Calculated properties

Q: What does HSE06 give for a near-interface O vacancy with 2 Y replacing 2 adjacent Hf, for monoclinic HfO2(001) on amorphous SiO2 (0.2 Å into the monoclinic HfO2 from interface 1) (remark: one site in one model; the defect moves or rebonds away from this site; involves a charge at which the stack's own anions bond to each other; this method missed its lab check)?
A: The CTL (+2/0) relative to the m-HfO2 VBM is 0.66 eV.